First-principles data

Calculations on Zr4PdAu [P4/mmm] with hybrid DFT (HSE06) yield a computed band gap E_g of 0.00 eV.

With DFT-PBEsol, we obtain for Ba3As2O8 [R-3m] a wavenumber of the lowest-lying optical phonon at the Brillouin zone centre (negative if imaginary) of 38.86 1/cm, an ε_∞ (isotropic average) of 3.603, a mean long-wavelength refractive index of 1.898 and a birefringence Δn (n_e − n_o) of 0.022.

With DFT (LDA), we obtain for Al4N3P [P3m1] an E_form of -1.21 eV atom⁻¹.

With DD-RSH-CAM, we obtain for Al3As3Si3Se2S [P31m] a computed band gap E_g of 1.98 eV.

With r2SCAN+rVV10, we obtain for SnGeSi3 [R3m] a volume per atom of 23.2 A^3/atom.

Calculations on In2TiAlSb2P2 [P1] with PET-OMat-S (machine-learned potential) yield a volume per atom of 28.3 A^3/atom.

Calculations on MgZnGeS4 [I-4] (+2.4% uniaxial strain along [110]) with DD-r2SCANH yield a computed E_g^dir of 4.081 eV.

With HISS, we obtain for TiIrP [F-43m] (at a pressure of 2 GPa) a wavenumber of the lowest-lying optical phonon at the Brillouin zone centre (negative if imaginary) of 279.5 1/cm.

With DFT (r2SCAN), we obtain for Pb2HgS2Se [P-3m1] a volume per atom of 25.5 A^3/atom.

Calculations on CaZn2GaAl [Imm2] with WC yield a computed band gap E_g of 0.00 eV.

Calculations on RbScMnCl6 [P312] with hybrid DFT (HSE06) yield a volume per atom of 30.8 A^3/atom.

With DFT (r2SCAN), we obtain for V2ZnPd5 [I4/mmm] a wavenumber of the lowest-lying optical phonon at the Brillouin zone centre (negative if imaginary) of 70.56 1/cm.

Calculations on Ga3AlAsSb2P [Pm] with DFT-PBEsol yield a wavenumber of the lowest-lying optical phonon at the Brillouin zone centre (negative if imaginary) of 50.00 1/cm.

Calculations on Al2NP [R3m] (biaxial ε_∥ = -2.4%, (0001) plane) with HSE06+D3(BJ) (remark: doubtful: the cell isn't fully relaxed) yield a computed band gap E_g of 0.00 eV.

Calculations on TiRu2CN2 [Cm] (on the lattice of TiMo2CN2) with HSEsol yield a N(E) within ~0.2 eV of E_F of 0.336 states/eV per atom.

Calculations on Mo2GeSi3 [C2] with MACE-MPA-0 (machine-learned potential) yield a bulk modulus B of 221 GPa.